| Crystal | System | Method | Closest V-Ru separation at the solute atom [Å] | Bader charge on the V solute atom [e] | Voronoi volume of the V solute [Å3] |
|---|---|---|---|---|---|
| V atom at the [1$\bar{2}$10]-axis symmetric tilt grain boundary on the (10$\bar{1}$2) plane of hcp Ru | optimal segregation site, A = 0.69 nm² per solute atom | r²SCAN | 2.49 | 1.14 | 12.6 |